bond scission of adsorbed CH3NC(CH3)NCH that gives CH3NC(CH3)NC* and H* on ruthenium (10-15) by harmonic transition-state theory on RPBE//rev-vdW-DF2 -> log10 of the forward rate constant in s⁻¹ (200 °C) 13.0, log10 of the forward rate constant in s⁻¹ (300 °C) 13.1, log10 of the forward rate constant in s⁻¹ (400 °C) 13.1, log10 of the backward rate constant in s⁻¹ (300 °C, per site at unit coverages) 6.0
conversion of adsorbed MoO2(C2H5)I and adsorbed hydrogen into adsorbed MoO2I and adsorbed C2H6 on Mo(110) by harmonic transition-state theory on optB88-vdW//rev-vdW-DF2 (remark: the same calculation in rev-vdW-DF2 missed its lab check on barriers; only an estimate, as no saddle converged) -> log10 of the forward rate constant in s⁻¹ (200 °C, per site at unit coverages) 4.5, log10 of the forward rate constant in s⁻¹ (300 °C, per site at unit coverages) 6.4, log10 of the forward rate constant in s⁻¹ (400 °C, per site at unit coverages) 7.8